First-principles data

Task: estimate the r²SCAN+rVV10 result for the reaction Ge-H* + AlMe3 → Ge-AlMe2* + CH4 (ligand exchange on a hydrogen-ended surface) on Ge(111), with one H on each top Ge atom (A = 1.25 nm² per surface cell).
Answer: H-C distance at the transition state (a bond that the reaction forms) 1.61 Å, Al-Ge distance at the transition state (a bond that the reaction forms) 2.81 Å, Ge-H distance at the transition state (a bond that the reaction breaks) 1.84 Å, Al-C distance at the transition state (a bond that the reaction breaks) 2.09 Å and lower bound on the transition state's imaginary frequency 958 cm-1

Task: estimate the r²SCAN+rVV10 result for the reaction O-H* + O-AlEt2* → (O)2AlEt* + C2H6 (later ligand exchange; following O-H* + AlEt3 → O-AlEt2* + C2H6; the grafted Al is bonded to one O and one OH of the surface) on a-Ta2O5 surface, OH coverage 4.7 nm⁻² (A = 1.27 nm² per surface cell) (remark: one patch of a glass that a learned potential made).
Answer: H-C distance at the transition state (a bond that the reaction forms) 1.52 Å, O-H distance at the transition state (a bond that the reaction breaks) 1.19 Å, Al-C distance at the transition state (a bond that the reaction breaks) 2.13 Å and lower bound on the transition state's imaginary frequency 1223 cm-1

Q: What does r²SCAN+rVV10 give for the reaction O-Mn(EtCp)* + H2S → O-Mn(SH)* + EtCpH (co-reactant's ligand exchange; following O-H* + Mn(EtCp)2 → O-Mn(EtCp)* + EtCpH; the grafted Mn is bonded to one O and one OH of the surface) on SiO2(101) surface (α-cristobalite) bearing 4.9 OH/nm² as single silanols (A = 1.63 nm² per surface cell)?
A: The H-C distance at the transition state (a bond that the reaction forms) is 1.50 Å, the Mn-S distance at the transition state (a bond that the reaction forms) is 2.45 Å, the S-H distance at the transition state (a bond that the reaction breaks) is 1.61 Å, the Mn-C distance at the transition state (a bond that the reaction breaks, shortest of 5) is 2.27 Å, the Mn-C distance at the transition state (a bond that the reaction breaks, longest of 5) is 3.18 Å and the lower bound on the transition state's imaginary frequency is 747 cm-1.